Computed values

monoclinic Ag1 Bi2 Cl1 Se3 [No. 11], S_Cl center, 1 out of 4 / r2SCAN / substitution energy 2.04 eV
tetragonal Cu2 O5 Sc2 Se2 Sr3 [No. 139], Sb_Se center, 1 out of 4 / PET-MAD-S 1.6 (machine-learned potential) / substitution energy 2.00 eV
wolframite-type ScNbO4, Li_Sc center, 1 out of 8 / PBEsol / substitution energy 8.73 eV
tetragonal Cs1 Na2 Rb1 S2 [No. 99], Cd_Na center, 1 out of 8 / PET-OMat-S (machine-learned potential) / substitution energy 1.66 eV
monoclinic As1 S2 Sc3 [No. 12], P_As center, 1 out of 5 / PBEsol / substitution energy -0.50 eV
B11 TiAu [No. 129], Re_Ti center, 1 out of 16 / PBEsol / substitution energy 1.56 eV
Ni3Si [P63/mmc], Fe substituting for Ni, 1 in 18 / r2SCAN / substitution energy 0.52 eV
triclinic S3 Se2 Sn3 Te1 [No. 1], Sb_Te center, 1 out of 4 / PET-OMat-S+D3(BJ) (machine-learned potential) / substitution energy 0.43 eV
cinnabar CdTe [P3121], P substituting for Cd, 1 in 12 / r2SCAN (remark: doubtful) / substitution energy 2.51 eV
hexagonal GeSb4Te7, Pt_Ge center, 1 out of 4 / rev-vdW-DF2 / substitution energy 0.51 eV
RuO2 [P42/mnm], Rh substituting for Ru, 1 in 8 / PBEsol / substitution energy 0.38 eV
trigonal As1 Hf2 [No. 157], Pb_As center (site 1 of 2), 1 out of 9 / HSE06 / substitution energy 2.94 eV
hexagonal Ca1 Ge1 Zn1 [No. 194], Cu_Zn center, 1 out of 8 / LDA / substitution energy 0.17 eV
orthorhombic Ag3 Sb1 Te4 [No. 31], Si_Sb center, 1 out of 4 / PBEsol / substitution energy -0.50 eV
monoclinic Mg1 Ni9 Y2 [No. 12], La_Y center, 1 out of 6 / PBEsol / substitution energy 0.49 eV
tetragonal Ca1 Hf1 Ir1 [No. 129], Ta_Hf center, 1 out of 8 / r²SCAN+SOC / substitution energy 0.57 eV